Calculated properties

LAK + Boltzmann transport with a constant mean free path gives hexagonal LuRu3B2 [P6/mmm] (r²SCAN geometry) (remark: the same calculation in r2SCAN missed its lab check) a 295 K ordinary Hall coeff. (low field, B along a, − for electrons, + for holes) of 0.131 ×10⁻¹⁰ m³/C, a low-field ordinary Hall coeff. (295 K, B ∥ c, n-type negative) of 1.96 ×10⁻¹⁰ m³/C and an orientation-averaged normal Hall coefficient at 295 K (low field, negative for n-type conduction) of 0.739 ×10⁻¹⁰ m³/C.
rev-vdW-DF2 predicts that one Mo dopant at a first-layer Ti lattice site of the Ti(0001) slab (remark: magnetic, but relaxed without spin) has a height of Mo relative to the top atomic plane of the clean surface of -0.50 Å, an off-site relaxation distance of molybdenum of 0.50 Å, a d_min(Mo–Ti) of 2.51 Å, a QTAIM charge of Mo of -1.58 e and a maximum host-atom displacement Δr_max of 0.17 Å.
r²SCAN with HSE06 band edges predicts that silver substituting for carbon in 3C-silicon carbide [F-43m] (growth conditions chosen to minimise the dopant's formation energy, chemical potentials of 0 eV (Ag) and -0.59 eV (C) referenced to the elements) (remark: not converged with the cell's size; an unsure finite-size correction; not checked against measurements) has a formation energy E_f of the defect with charge +3 for a Fermi level at the top of the valence band of 2.59 eV.
PBEsol on r²SCAN+rVV10 geometries predicts that rutile TiO2 with 2 Al for Ti and 1 O vacancy in 16 formula units (lowest arrangement found, (001) film at 0% biaxial strain, space group Fmm2, the ideal rutile cell's axes a ≤ b) (remark: this method missed its lab check) has an ion-clamped dielectric constant in the a direction of 6.22, an electronic dielectric constant ε∞ along b of 6.22 and a cc component of the high-frequency dielectric tensor ε∞ of 7.68.
HSE06 predicts that magnesium substituting for calcium in alpha-calcium fluoride (remark: this charge state isn't settled) has a minimum Mg–F interatomic distance in charge state +1 of 2.04 Å, an off-center displacement of Mg (charge state +1) of 0.34 Å, a minimum Mg–F interatomic distance in charge state 0 of 2.09 Å, an off-center displacement of Mg (charge state 0) of 0.04 Å, a minimum Mg–F interatomic distance in charge state -2 of 2.11 Å and an off-center displacement of Mg (charge state -2) of 0.48 Å.
ωB97X-D3(BJ) predicts that the gas-phase reaction MoO2Br2 + SiH(OSiH3)3 → MoH(O)(OSi(OSiH3)3)Br2 (second reactant: a molecular model of a hydride; surface modeled: silica) has a d(Si–H) of the broken bond in the product of 3.77 Å, a Mayer bond order (MBO) of the cleaved Si–H bond in the product of 0.00, a newly formed Mo–H bond distance in the product of 1.66 Å, a BO_Mayer(Mo–H) of the new bond in the product of 0.91, a newly formed Si–O bond distance in the product of 1.66 Å and a BO_Mayer(Si–O) of the new bond in the product of 1.06.
rev-vdW-DF2 gives CH2OH on Rh(111) a nearest surface Rh distance from adsorbate C of 2.06 Å, a nearest surface Rh distance from adsorbate O of 2.23 Å, a C–H bond length in the adsorbate of 1.10 Å, a C–O bond length in the adsorbate of 1.46 Å and an O–H bond length in the adsorbate of 0.98 Å.
r²SCAN-D4/SMD//B3LYP-D4 predicts that the aqueous cleavage of the Si-N bond of Si(NHSiH3)(NH2)2-NH2 (a cluster model of silicon nitride) by H3PO4 (3 further explicit waters, etchant at 1 mol/L, associative path) (remark: this method missed its lab check) has a free energy of the pre-reaction complex with respect to the isolated reactants at 25 °C of -21.7 kJ mol⁻¹, a free energy of the Si–O bond-forming transition state TS1 relative to the isolated reactants at 25 °C of -0.4 kJ mol⁻¹, a free energy of intermediate 1 (adduct) at 25 °C with respect to the separated reactants of -26.2 kJ mol⁻¹, a relative free energy at 25 °C of the adduct formed as the second intermediate, with the sum of the isolated reactants set to zero of -75.6 kJ mol⁻¹, a Gibbs energy ΔG of transition state 3 (hydrogen transfer step) with respect to infinitely separated reactants at 25 °C of -66.7 kJ mol⁻¹ and a relative Gibbs energy of intermediate 3 (adduct, 25 °C, separated reactants = 0) of -68.1 kJ mol⁻¹.